| formula | case | theory | remark | solute segregation energy to the lowest-energy site from a substitutional site in bulk Mo (negative if bound) [eV] |
|---|---|---|---|---|
| S at the Σ9 (114)[1-10] symmetric tilt grain boundary in bcc Mo | one solute atom per 0.84 nm² | DFT (PBEsol) | the same calculation in r2SCAN missed its lab check | -2.54 |